Calculated properties

- copper (Fm-3m, No. 225), atomic oxygen adsorbed on the (100) surface, unreconstructed vicinal (9 -1 1) surface, steps along [011], terrace width 11.4 Å, one O per 7.6 Å of step length, O at a mid-terrace site coordinated to 4 terrace Cu: DFT (PBEsol) (remark: converged only to about 0.04 eV) work-function shift Δφ with respect to the clean surface -0.05 eV